DFT results

With rev-vdW-DF2, we obtain for a 4-atom Zn cluster on monolayer WSe2 (lowest form found, unreacted with the surface) (remark: the same calculation in r2SCAN+rVV10 missed its lab check) a binding energy per atom against isolated adatoms (positive if bound) of 0.15 eV, an energy to detach one atom as an isolated adatom of 0.23 eV, an energy per atom relative to the bulk metal of 0.81 eV, a binding energy per atom against free atoms (positive if bound) of 0.30 eV and an energy to split into adsorbed clusters of 2 and 2 atoms of 0.43 eV.